clean W(110), (cyclopentadienyl)tris(dimethylamido)hafnium adsorbed on a full inhibitor layer of 1,2,4-triazole (bound by triazole → C2H3N3*; 2.7 per nm²), less one molecule per cell,, 1.48 nm² periodic slab model by r2SCAN+rVV10 (remark: not checked against measurements) => energy of molecular adsorption, with negative values meaning bound -2.44 eV